Calculated properties

r2SCAN+rVV10 run on bare Ge(111)-(2×2) with adatoms and rest atoms, with adsorbed SiH2Cl2, molecular adsorption, coverage 0.60 nm⁻² (remark: at best metastable, as a reacted form is lower in r2SCAN+rVV10) finished: shortest non-bonded adsorbate Cl to surface Ge distance = 3.86 Å, largest Δr(Si–Cl) upon adsorption = 0.003 Å, largest Δr(Si–H) upon adsorption = 0.003 Å